At the LDA level, rhombohedral InScO₃ (R3c, #161) shows a compression modulus of 189 GPa.